Simulation summary

## cubic diamond (C), substitutional W dopant (WC), defect charge +1, spin magnetic moment 1 μ$_{B}$
r²SCAN results
remark: rough, as its electronic state depends on the k-points
W-C bond length (4 nearest C atoms): 1.86 angstrom

## zinc blende SiC, W at the C position (WC), q = +4, off-site relaxation to a geometry resembling W_i + neighboring vacancy
GGA-PBEsol results
interatomic distance from W to each of its 3 nearest C among the neighbours of W and of its original site: 2.06 angstrom
W–C stretching force constant for the 3 nearest C atoms among the neighbors of W and of its initial site: 13.6 eV/Å²
interatomic distance from W to each of its 3 nearest Si among the neighbours of W and of its original site: 2.33 angstrom
W–Si stretching force constant for the 3 nearest Si atoms among the neighbors of W and of its initial site: 16.8 eV/Å²
W–Si distance (4th nearest Si among the neighbors of W and of its original site): 3.37 angstrom
radial force constant for the 4th shortest W–Si contact (counting Si atoms neighbouring W or its unrelaxed site): -1.8 eV/Å²